First-principles data

Within r2SCAN+rVV10, ordered Cs₀.₅Li₁.₅NpS₃ (C2/m) is found to have a nearest neighbours (Li–S) of 2.38 Å, a nearest neighbours (Np–S) of 2.54 Å and a nearest neighbours (Cs–S) of 3.52 Å. LaNi3Pd2 (P6/mmm) was studied in DFT-r2SCAN, where its nearest neighbours (Ni–Ni) equals 2.56 Å, its nearest neighbours (Ni–Pd) equals 2.58 Å and its nearest neighbours (La–Pd) equals 2.96 Å. Within DFT-r2SCAN, Ti₅Pt₃ (P4̄m2) is found to have a nearest neighbours (Ti–Ti) of 2.45 Å and a nearest neighbours (Ti–Pt) of 2.53 Å. Cs₂LiCo(CN)₆ (Fm3̄m) was studied in DFT-r2SCAN, where its nearest neighbours (C–N) equals 1.16 Å, its nearest neighbours (Co–C) equals 1.87 Å, its nearest neighbours (Li–N) equals 2.20 Å and its nearest neighbours (Cs–N) equals 3.72 Å. Within r2SCAN+rVV10, Lu₂CI₂ (R3̄m) is found to have a nearest neighbours (Lu–C) of 2.51 Å and a nearest neighbours (Lu–I) of 3.03 Å. Within DFT-r2SCAN, Ca₃MgGa (Pm3̄m) is found to have a nearest neighbours (Ca–Ga) of 3.24 Å, a nearest neighbours (Ca–Mg) of 3.42 Å and a nearest neighbours (Ca–Ca) of 3.52 Å. Within r2SCAN+U, MnF3 (P4/m) is found to have a nearest neighbours (Mn–F) of 1.82 Å. NaInSnCl4 (P21/m) was studied in r2SCAN+rVV10, where its nearest neighbours (Sn–Cl) equals 2.49 Å, its nearest neighbours (Na–Cl) equals 2.59 Å and its nearest neighbours (In–Cl) equals 2.71 Å. Cu₈Ga (I4/mmm) was studied in DFT-r2SCAN, where its nearest neighbours (Cu–Cu) equals 2.52 Å and its nearest neighbours (Cu–Ga) equals 2.56 Å. Within DFT-r2SCAN, InZrF₅ (P2₁/c) is found to have a nearest neighbours (Zr–F) of 2.02 Å and a nearest neighbours (In–F) of 2.56 Å. KMnAs₂O₇ (P1̄) was studied in r2SCAN+U, where its nearest neighbours (As–O) equals 1.64 Å, its nearest neighbours (Mn–O) equals 1.92 Å and its nearest neighbours (K–O) equals 2.74 Å. YPdAl2 (Cmcm) was studied in DFT-r2SCAN, where its nearest neighbours (Pd–Al) equals 2.56 Å and its nearest neighbours (Y–Pd) equals 2.89 Å.